Computed values

A neutral W vacancy in W [Im-3m] (32-atom cell, from the pure elements) was studied in GFN1-xTB (tight binding), where its defect formation energy equals 1.01 eV. In experiments on W (bcc, Im-3m), the vacancy formation energy is 3.6 eV (quenching).
Within EAM (force field), the (100) surface of PtCu2 [I4/mmm] (4.1 Å film) (remark: doubtful: the cell's symmetry or starting geometry may have kept it from a lower structure) is found to have a specific surface energy of 2.44 J/m².
FeCoNi2 [Pmmm] was studied in EAM (force field), where its lowest optical-branch frequency at the BZ center (negative for an imaginary mode) equals 105.3 cm^-1.
Within PBEsol, the RuCoSi2 (0 0 1) surface [P2_1] (9.1 Å thin film) is found to have a specific surface energy of 2.10 J/m².
Within PBEsol, the wurtzite GaP (11-20) surface (15.3 Å thin film) is found to have a VBM depth below vacuum of 5.27 eV. When GaP (F-43m) is measured, the ionisation energy is 5.83 eV (photothreshold).
the BaCoNiAs2 (1 0 0) surface [I-4m2] (4.0 Å thin film) was studied in PBE, where its theoretical energy band gap equals 0.00 eV.
Within r2SCAN+D3(BJ), the In2GaAlN4 (11-20) surface [P3m1] (5.1 Å thin film) is found to have a VBM depth below vacuum of 5.36 eV.
A neutral vacancy on the Si sublattice (site 4 of 5) in ordered Ge0.5Si2.5N4 [Pm] (supercell of 28 atoms) was studied in PBE, where its mean outward displacement of first-shell atoms from the defect site equals 0.099 Å and its greatest distance moved by any host atom equals 0.170 Å.
the ordered W0.75Mo0.25 (0001) surface [R-3m] (5.5 Å thin film) was studied in PBE, where its specific surface energy equals 3.43 J/m².
Within WC, the HgMg3S2Te2 (11-20) surface [P3m1] (4.3 Å thin film) is found to have an electron affinity χ of 3.17 eV.
The (100) surface of GaAlAs2 [Pmn21] (6.1 Å film) was studied in PBE, where its mean NN distance equals 2.466 Å, its geometric slab thickness excluding atomic radii equals 4.509 Å and its shortest interatomic distance d_min equals 2.440 Å.
the InGaAsSb (11-20) surface [P3m1] (8.7 Å thin film) was studied in PBEsol, where its VBM depth below vacuum equals 4.85 eV.
Within TPSS, Hf2Ta3Nb3C8 [Cm] (remark: doubtful: it includes the strain energy of another functional's geometry) is found to have a heat of formation of -0.83 eV per atom.
Within HSE06@PBE, a Se-for-S substitution in Ga2CS [R3m] (site fraction 1/7) is found to have a theoretical largest gap near E_F of 1.659 eV and a theoretical E_LUMO − E_HOMO of 1.659 eV.
Within r2SCAN, the Co3Pd (1 0 0) surface [Imm2] (7.7 Å thin film) (remark: doubtful: it includes the strain energy of another functional's geometry) is found to have a specific surface energy of 2.00 J/m².
MgCd2HgSe4 [Pmm2] was studied in LDA, where its heat of formation equals -0.63 eV per atom.
Within PBE0@PBE, sellaite (MgF2) (+1.5% biaxial strain in the (001) plane) is found to have a theoretical largest gap near E_F of 9.788 eV and a theoretical E_LUMO − E_HOMO of 9.788 eV. When unstrained MgF2 (P42/mnm) is measured, the band gap is 12.2 eV.
Within rigid-ion Morse (force field), ScZnAlO4 [R3m] is found to have an elastic constant C44 of 77.99 GPa.
The (100) surface of Pb4S2SeTe [C2/m] (7.0 Å film) was studied in HSE06@PBE, where its VBM depth below vacuum equals 5.62 eV.
LiCu [P4/mmm] was studied in LDA, where its ρλ figure of merit for c-axis transport equals 8.923 10⁻¹⁶ Ω m².
B4 MgSe was studied in PW91, where its theoretical E_g^dir equals 2.793 eV. When MgSe (zinc blende, F-43m) is measured, the band gap is 4.05 eV (300 K).
Within PBE, the TiMoN2 (10-10) surface [P-3m1] (7.3 Å thin film) is found to have a theoretical energy band gap of 0.00 eV.
Within PBE+D3(BJ), Ag4BrClI2 [I4mm] is found to have a m_h* (harmonic average over directions) of 0.529 m_0.
Within HSE06@PBE, the Mg2AsI (11-20) surface [P3m1] (4.1 Å thin film) is found to have a theoretical energy band gap of 2.10 eV.